First-principles data

adsorbed cyclo-CH2CH2CH2CH2CH on the (211) surface of rhodium by rev-vdW-DF2 => smallest bond length between C of the adsorbate and Rh of the surface 2.15 Å, smallest bond length between H of the adsorbate and Rh of the surface 1.81 Å, longest intra-adsorbate C-H bond length 1.21 Å, max. C-C bond length (adsorbate) 1.54 Å